Calculated properties

RuCp2 adsorbed on bare WC(0001), ending in W, molecular adsorption, coverage 1.14 nm⁻² by rev-vdW-DF2 (remark: partly dissociated, with a bond stretched by over 18%) → length of the shortest adsorbate-to-surface Ru-W bond 2.54 Å